{"compound": "double perovskite Ba2HoRuO6", "method": "DFT-r2SCAN", "electron density of states mass [m_e]": 1.5, "effective density of conduction states at 300 K [per cm³]": 4.6e+19, "distance to the next conduction band of its spin [eV]": 0.51, "hole mass [m_e]": 2.6, "hole density of states mass [m_e]": 3.4, "effective density of valence states at 300 K [per cm³]": 1.5e+20}
{"compound": "Sr2Sn3O8", "space_group": "No. 12", "method": "DFT-r2SCAN", "hole mass (along b) [m_e]": 2.4, "hole mass (at 6° from c) [m_e]": 8.3, "hole mass (at 6° from the normal to the bc plane) [m_e]": 19}